1. cubic lanthanum ferrite, at 5 GPa: r²SCAN (remark: doubtful) total magnetic moment per atom 0.78 μ_B/atom [measured: LaFeO3 (orthorhombic perovskite, Pnma) at ambient pressure: saturation moment per atom 0.0088 μB (single crystal, in a saturating field, weak ferromagnetic moment of canted antiferromagnet)]